DFT results

## BaMgAgGa(11$\bar{2}$0) surface (space group No. 160), 7.0 Å film
HSE06 results
electronic density of states near the Fermi level (within about 0.2 eV): 0.615 states/eV per atom

## CoPt2 (space group P-62m), (10-10) surface, 12.6 Å film
r2SCAN results
electronic density of states near the Fermi level (within about 0.2 eV): 0.764 states/eV per atom
spin polarization near the Fermi level: -60.56 %
maximum spin magnetic moment on a single atom: 2.317 μ_B

## Sc$_4$Pd$_2$NiZn(11$\bar{2}$0) surface (space group No. 166), 4.6 Å film
r2SCAN results
electronic density of states near the Fermi level (within about 0.2 eV): 0.932 states/eV per atom

## ScRuNiZn(110) surface (space group No. 216), 6.4 Å film
PBEsol results
electronic density of states near the Fermi level (within about 0.2 eV): 0.935 states/eV per atom

## InSnSb (space group P3m1), (11-20) surface, 4.3 Å film
PBEsol results
electronic density of states near the Fermi level (within about 0.2 eV): 0.515 states/eV per atom

## Mg2Pd4Sn3, (001) film, about 9 Å thick ({0001} on the underlying hexagonal axes), with Ga for the outermost Sn
r2SCAN results
electronic density of states near the Fermi level (within about 0.2 eV): 0.435 states/eV per atom

## CrCoPt$_2$ (space group No. 139)
LDA results
remark: not the ground state
electronic density of states near the Fermi level (within about 0.2 eV): 1.438 states/eV per atom
mean magnitude of the group velocity on the Fermi surface: 2.270 10⁵ m/s
spin polarization near the Fermi level: -1.07 %
maximum spin magnetic moment on a single atom: 1.401 μ_B

## Pt$_2$Ni$_2$Cu$_5$Al (space group No. 5)
PBEsol results
electronic density of states near the Fermi level (within about 0.2 eV): 0.546 states/eV per atom
Voigt–Reuss–Hill shear modulus: 64.45 GPa
Young's modulus (Voigt–Reuss–Hill average): 174.4 GPa
Poisson's ratio (Voigt–Reuss–Hill average): 0.353
longitudinal sound speed in the polycrystalline material: 4.945 km s⁻¹
polycrystalline shear wave velocity: 2.357 km s⁻¹

## Nb5Al3, (101) film, about 11 Å thick, with Hf for the outermost Nb
PBEsol results
electronic density of states near the Fermi level (within about 0.2 eV): 0.918 states/eV per atom

## YAuIn(10$\bar{1}$0) surface (space group No. 189), 6.6 Å film
HSE06 results
remark: doubtful
electronic density of states near the Fermi level (within about 0.2 eV): 0.975 states/eV per atom

## FeCoPd$_4$(101) surface (space group No. 123), 10.5 Å film
r2SCAN results
electronic density of states near the Fermi level (within about 0.2 eV): 0.674 states/eV per atom
spin polarization near the Fermi level: -62.84 %
maximum spin magnetic moment on a single atom: 3.342 μ_B

## Hf2TiTe6 (space group C2/m)
HSE06+D3(BJ) results
electronic density of states near the Fermi level (within about 0.2 eV): 0.180 states/eV per atom

## tantalum hemicarbide (space group No. 162)
vdW-DF3-opt1 results
electronic density of states near the Fermi level (within about 0.2 eV): 0.361 states/eV per atom

## CaCo$_2$P$_2$(100) surface (space group No. 129), 11.5 Å film
LDA results
electronic density of states near the Fermi level (within about 0.2 eV): 0.632 states/eV per atom

## LaSc$_2$Ga$_2$ (space group No. 139)
rMS-RPBEl results
electronic density of states near the Fermi level (within about 0.2 eV): 0.778 states/eV per atom

## Co5InAl4 (space group P4/mmm)
HISS results
electronic density of states near the Fermi level (within about 0.2 eV): 0.231 states/eV per atom

## Y5PtAu4 (space group P4/mmm), (101) surface, 13.9 Å film
r2SCAN results
electronic density of states near the Fermi level (within about 0.2 eV): 0.599 states/eV per atom

## AuZnGe (space group No. 216)
optPBE-vdW results
electronic density of states near the Fermi level (within about 0.2 eV): 0.296 states/eV per atom
mean magnitude of the group velocity on the Fermi surface: 10.32 10⁵ m/s

## VIr5 (space group Cmmm), (010) surface, 11.4 Å film
vdW-DF2 results
electronic density of states near the Fermi level (within about 0.2 eV): 0.925 states/eV per atom

## MgSc$_3$Ru$_2$(110) surface (space group No. 123), 6.8 Å film
r2SCAN+D3(BJ)-ATM results
electronic density of states near the Fermi level (within about 0.2 eV): 0.913 states/eV per atom

## Ru$_2$RhCoAl$_4$(11$\bar{2}$0) surface (space group No. 160), 6.2 Å film
r2SCAN-L results
electronic density of states near the Fermi level (within about 0.2 eV): 0.745 states/eV per atom

## Pd$_5$Ag$_4$Zn(110) surface (space group No. 123), 6.0 Å film
rev-vdW-DF2 results
electronic density of states near the Fermi level (within about 0.2 eV): 0.585 states/eV per atom

## WInO$_4$ (space group No. 65)
r2SCAN+rVV10 results
electronic density of states near the Fermi level (within about 0.2 eV): 0.180 states/eV per atom

## MoNiCu$_2$ (space group No. 99)
HSE06 results
electronic density of states near the Fermi level (within about 0.2 eV): 0.478 states/eV per atom
mean magnitude of the group velocity on the Fermi surface: 5.025 10⁵ m/s